Simulation summary

r²SCAN predicts that monoclinic iron arsenic sulfide (#14) has a static relative permittivity of 30.

r²SCAN gives monoclinic Ba₃Ca₂N₆Si₂ (#15) a static relative permittivity of 18.

r²SCAN gives orthorhombic H₉KNaRe (#62) a static relative permittivity of 7.

r²SCAN predicts that triclinic AgBaF₅ (#2) has a static relative permittivity of 9.